formula	space group	functional	result
K2LiMnP2	Ibam	r2SCAN	nearest-neighbour Mn–P distance 2.42 Å; nearest-neighbour Li–P distance 2.62 Å; nearest-neighbour K–Li distance 3.27 Å
AlF9Li2Na3	P-3m1	r2SCAN	nearest-neighbour Al–F distance 1.79 Å; nearest-neighbour Li–F distance 1.88 Å; nearest-neighbour Na–F distance 2.61 Å
La2Pt4InSn	P-3m1	r2SCAN	nearest-neighbour Pt–Sn distance 2.77 Å; nearest-neighbour Pt–In distance 2.78 Å; nearest-neighbour La–Pt distance 3.11 Å
Ni8Zn	I4/mmm	r2SCAN	closest Ni–Ni contact distance 2.44 Å; nearest-neighbour Ni–Zn distance 2.49 Å
Sn2Ta5Ti	P-4m2	r2SCAN	closest Ta–Ta contact distance 2.64 Å; nearest-neighbour Ti–Ta distance 2.64 Å; nearest-neighbour Ti–Sn distance 2.93 Å
Sc2SrZn9	R-3m	r2SCAN	closest Zn–Zn contact distance 2.57 Å; nearest-neighbour Sc–Zn distance 2.95 Å; nearest-neighbour Sr–Zn distance 3.09 Å
Cl5MgNaRb2	Cmc21	r2SCAN+rVV10	nearest-neighbour Mg–Cl distance 2.48 Å; nearest-neighbour Na–Cl distance 2.55 Å; nearest-neighbour Rb–Cl distance 3.11 Å
AuBaIn2Sn	Imm2	r2SCAN	nearest-neighbour Au–In distance 2.72 Å; nearest-neighbour Au–Sn distance 2.80 Å; nearest-neighbour Ba–In distance 3.65 Å
Ag3Au2Mg	R32	r2SCAN	closest Ag–Ag contact distance 2.86 Å; nearest-neighbour Mg–Au distance 2.89 Å
AgNbZn6	P4/mmm	r2SCAN	nearest-neighbour Ag–Zn distance 2.70 Å; closest Zn–Zn contact distance 2.70 Å; nearest-neighbour Nb–Zn distance 2.73 Å
Ti2Nb4In3C3	C2/c	r2SCAN	nearest-neighbour Ti–C distance 2.14 Å; nearest-neighbour Nb–C distance 2.17 Å; nearest-neighbour Ti–In distance 3.02 Å
CdCl4V	C2/m	r2SCAN+U+rVV10	nearest-neighbour V–Cl distance 2.50 Å; nearest-neighbour Cd–Cl distance 2.61 Å
InMg8Ni2	C2/m	r2SCAN	nearest-neighbour Mg–Ni distance 2.54 Å; nearest-neighbour Mg–In distance 3.00 Å
Bi2Nb3Se6	P63/mcm	r2SCAN+rVV10	nearest-neighbour Nb–Se distance 2.59 Å; nearest-neighbour Bi–Se distance 2.91 Å
Ag2BiZnF8	P2/m	r2SCAN	nearest-neighbour Zn–F distance 2.00 Å; nearest-neighbour Ag–F distance 2.23 Å; nearest-neighbour Bi–F distance 2.28 Å
RhTe3Y4	P2/c	r2SCAN+rVV10	nearest-neighbour Y–Rh distance 2.73 Å; nearest-neighbour Y–Te distance 3.03 Å
Al2Ba	Imma	r2SCAN	closest Al–Al contact distance 2.81 Å; nearest-neighbour Ba–Al distance 3.36 Å
FeHfF6	P-1	r2SCAN+U	nearest-neighbour Hf–F distance 2.00 Å; nearest-neighbour Fe–F distance 2.03 Å
LaP2Pt2	I4/mmm	r2SCAN	nearest-neighbour Pt–P distance 2.41 Å; nearest-neighbour La–P distance 3.23 Å
CoCu6F12	P-1	r2SCAN+U	nearest-neighbour Cu–F distance 1.90 Å; nearest-neighbour Co–F distance 1.99 Å
AuInSc	P63/mmc	r2SCAN	nearest-neighbour Sc–Au distance 2.78 Å; closest In–In contact distance 3.02 Å
Ba2In17	R-3m	r2SCAN	closest In–In contact distance 3.10 Å; nearest-neighbour Ba–In distance 3.80 Å
PuRbSe3Sn	P21/m	r2SCAN+rVV10	nearest-neighbour Sn–Se distance 2.64 Å; nearest-neighbour Pu–Se distance 2.88 Å; nearest-neighbour Rb–Se distance 3.43 Å
La11Fe4Ga9	Cmmm	r2SCAN	nearest-neighbour Fe–Ga distance 2.74 Å; nearest-neighbour La–Fe distance 2.85 Å; nearest-neighbour La–Ga distance 3.20 Å
InIr2Mg2	P4/mbm	r2SCAN	closest Ir–Ir contact distance 2.49 Å; nearest-neighbour Ir–In distance 2.61 Å; nearest-neighbour Mg–Ir distance 2.82 Å
C14H26CoO20S2	P-1	r2SCAN+U+rVV10	nearest-neighbour H–O distance 0.97 Å; nearest-neighbour H–C distance 1.08 Å; nearest-neighbour C–O distance 1.24 Å; closest C–C contact distance 1.38 Å; nearest-neighbour O–S distance 1.46 Å; nearest-neighbour Co–O distance 2.08 Å
CMgTi2	P63/mmc	r2SCAN	nearest-neighbour Ti–C distance 2.11 Å; closest Mg–Mg contact distance 3.09 Å
CaC2-type C2Gd	-	r2SCAN	closest C–C contact distance 1.29 Å; nearest-neighbour Gd–C distance 2.49 Å
V2MoSe4S2	P3m1	r2SCAN+rVV10	nearest-neighbour Mo–S distance 2.43 Å; nearest-neighbour V–Se distance 2.47 Å
Co2Sc2Sn	Cmmm	r2SCAN	closest Co–Co contact distance 2.33 Å; nearest-neighbour Sc–Co distance 2.67 Å; nearest-neighbour Co–Sn distance 2.72 Å
CdCl2Cs2F2	I4/mmm	r2SCAN+rVV10	nearest-neighbour Cd–F distance 2.36 Å; nearest-neighbour Cd–Cl distance 2.53 Å; nearest-neighbour Cs–F distance 3.11 Å
Br4GaNa3	Cmmm	r2SCAN+rVV10	nearest-neighbour Na–Br distance 2.93 Å; nearest-neighbour Ga–Br distance 3.07 Å